Calculated properties

Q: What does r²SCAN give for La3Zn2 in Immm?
A: The formation energy is -0.21 eV/atom.

Task: estimate the HLE16 result for SrCaCdTeO6 in Cm (cell parameters taken from SrCaMgTeO6).
Answer: calculated band gap 3.06 eV

Q: What does LDA give for Ge4SSeTe2 in R-3m (under 1.5 GPa pressure) (remark: doubtful: the gap is so narrow that the bands may be crossed or inverted)?
A: The calculated smallest direct gap is 0.089 eV.

Task: estimate the r²SCAN result for Y3CuZn2 in P4/mmm.
Answer: formation energy -0.35 eV/atom

Task: estimate the r²SCAN result for Sr4ZnIn in P4/mmm (uniaxial [001] strain of -2.4%).
Answer: lattice constant a 4.036 Å, lattice constant c 14.22 Å, density 3.804 g/cm³, mean distance to the nearest neighbour 3.427 Å, shortest distance from Zn to its first shell of neighbours 3.382 Å and longest distance from Zn to its first shell of neighbours 3.382 Å

Task: estimate the r²SCAN result for Mg2PbSiBi4 in I-4.
Answer: formation energy 0.05 eV/atom

Task: estimate the PBEsol result for LiCoBr4 in I-4.
Answer: bulk modulus 8 GPa

Task: estimate the PBEsol result for Y2ScAg3 in P4/mmm.
Answer: volume 21.7 Å³/atom

Task: estimate the PBEsol result for TiAgAl in P63/mmc (on the lattice of TiPdAl) (remark: without LO-TO splitting).
Answer: highest zone-center phonon 319 cm-1

Task: estimate the PET-OMat-S (machine-learned potential) result for CaCu5-type SrPt5.
Answer: formation energy -0.55 eV/atom

Task: estimate the r²SCAN result for Fr2MnI4Cl2 in I4/mmm (remark: doubtful: the cell and its end members may not have kept one structure).
Answer: energy of mixing from Fr2MnCl6 and Fr2MnI6 in the Fm-3m structure 10.64 meV/atom

Q: What does PBEsol give for indium gallium zinc oxide in R3m (under 10 GPa pressure) (remark: without LO-TO splitting)?
A: The highest zone-center phonon is 677 cm-1.

Q: What does MACE-MPA-0 (machine-learned potential) give for Rh2ZnSi in P4/mmm?
A: The shear modulus (Hill average) is 69.70 GPa, the Young's modulus (Hill average) is 186.4 GPa, the elastic constant C11 is 324.6 GPa, the elastic constant C12 is 151.4 GPa, the elastic constant C13 is 155.9 GPa and the elastic constant C33 is 198.0 GPa.

Task: estimate the PBEsol result for Ba4LiZn in P4/mmm.
Answer: lowest optical phonon at the zone centre (negative if imaginary) 29.35 cm⁻¹

Task: estimate the HSE06 result for LuSi2TaO8 in I-4m2.
Answer: electron effective mass 1.86 m_e

Q: What does r²SCAN give for Lu4SiGe3O14 in R-3m?
A: The electron effective mass is 0.36 m_e.

Q: What does HSE06 give for BeCu2GeSe2S2 in C2?
A: The calculated band gap is 1.23 eV.

Task: estimate the PBEsol on HSE06 bands + spin-orbit coupling result for InGaAl2P4 in P-42m (uniaxial [001] strain of +0.8%).
Answer: hole mobility at 300 K (mean over directions) 157.0 cm²/(V s), hole mobility at 300 K (along the stress) 143.6 cm²/(V s) and hole mobility at 300 K (across the stress, on average) 163.7 cm²/(V s)

Task: estimate the HSE12s result for RbK2NaBr4 in P2/m (cell parameters taken from RbK2NaI4).
Answer: calculated band gap 4.90 eV

Task: estimate the HSE06 result for CaPdAuZn in R3m (on the lattice of CaPdCuZn).
Answer: density of states within about 0.2 eV of the Fermi level 0.306 states/eV per atom and mean Fermi velocity 9.278 10⁵ m/s

Task: estimate the HSE06 result for Cs2RbTlCl4 in I4/mmm (uniaxial [001] strain of +1%).
Answer: volume 40.1 Å³/atom

Q: What does HSE06 give for In2Ga2AsP3 in R3m?
A: The calculated smallest direct gap is 0.766 eV.

Q: What does MACE-MPA-0 (machine-learned potential) give for Ag3Si in Cmmm?
A: The formation energy is 0.18 eV/atom.

Q: What does r²SCAN give for vacancy-ordered double perovskite rubidium hexachlorohafnate in Fm-3m?
A: The formation energy is -2.29 eV/atom.